1. monoclinic (P21/c) HfO2 with Ca on 3.12% of the cation sites and compensating vacancies on 1.56% of the O sites, clamped to the polar phase's (001) plane at +1% biaxial strain, in its own lowest orientation, one quasi-random Hf31CaO63 cell: LDA (remark: not checked against measurements) min(a_pc, b_pc, c_pc) 5.030 Å, length of the middle pseudocubic axis 5.182 Å, longest pseudocubic lattice parameter 5.237 Å
2. P21/c ZrO2 with 3.12% of the cations replaced by Ba, charge-balanced by O vacancies at 1.56% site concentration, clamped to the polar phase's (001) plane at +1% biaxial strain, in its own lowest orientation, one quasi-random Zr31BaO63 cell: PBEsol (remark: not checked against measurements) min(a_pc, b_pc, c_pc) 5.103 Å, length of the middle pseudocubic axis 5.256 Å, longest pseudocubic lattice parameter 5.329 Å